{"compound": "Ti2NbPd", "space_group": "#225", "method": "DFT (PBEsol)", "remark": "doubtful: two programs disagree under PBEsol", "λep": 0.702}
{"compound": "K2ZrTaO6", "space_group": "#225", "method": "DFT (PBEsol)", "remark": "doubtful", "λep": 0.128, "electronic mean free path at room temperature [nm]": 6.270}
{"compound": "CuIn", "space_group": "#12", "method": "DFT (PBEsol)", "λep": 0.342, "electronic mean free path at room temperature [nm]": 18.40}
{"compound": "Ti2NbSn", "space_group": "#40", "system": "keeping the Ti2VSn lattice", "method": "DFT (r2SCAN)", "remark": "doubtful", "λep": 1.278, "electronic mean free path at room temperature [nm]": 1.003}
{"compound": "LiAg2Al", "space_group": "Fm-3m", "method": "DFT (PBEsol)", "λep": 0.282, "electronic mean free path at room temperature [nm]": 19.32}
{"compound": "AuAg", "space_group": "#51", "method": "DFT (PBEsol)", "λep": 0.160, "electronic mean free path at room temperature [nm]": 36.59}
{"compound": "Nb2TiMo3", "space_group": "#35", "method": "DFT (r2SCAN)", "λep": 1.297, "electronic mean free path at room temperature [nm]": 3.714}
{"compound": "Zr3TaNi2", "space_group": "#42", "method": "DFT (r2SCAN)", "λep": 0.558, "electronic mean free path at room temperature [nm]": 2.439}
{"compound": "rock-salt InP", "space_group": "#225", "method": "DFT (PBEsol)", "remark": "doubtful", "λep": 0.852}
{"compound": "Mo2N", "space_group": "#59", "method": "DFT (r2SCAN)", "λep": 0.437, "electronic mean free path at room temperature [nm]": 5.567}
{"compound": "Mg7In", "space_group": "#225", "method": "DFT (r2SCAN)", "λep": 0.332, "electronic mean free path at room temperature [nm]": 17.25}
{"compound": "La2Cu3Ge", "space_group": "#25", "method": "DFT (r2SCAN)", "λep": 0.482, "electronic mean free path at room temperature [nm]": 4.665}